{"formula": "Be₂As₂O₇", "sg": "P1, triclinic", "xc": "r²SCAN+rVV10", "modulus of rigidity (G) [GPa]": 42.4, "E-modulus [GPa]": 101}
{"formula": "ZnMn₂O₄", "sg": "I4₁/amd, tetragonal", "xc": "r²SCAN+U", "density [g/cc]": 5.24, "formation energy ΔE_cp relative to the most competing phases [meV atom⁻¹]": -33, "observed": "density 5.252 g/cm³ (hetaerolite, X-ray density)"}
{"formula": "CuW₃TeI₅", "sg": "P1̄, triclinic", "xc": "r²SCAN+rVV10", "volume per atom [Å³ per atom]": 29.5}
{"formula": "LiYTe₂", "sg": "I4̄2d, tetragonal", "xc": "HSEsol", "net magnetic moment μ [μ_B/atom]": 0.00}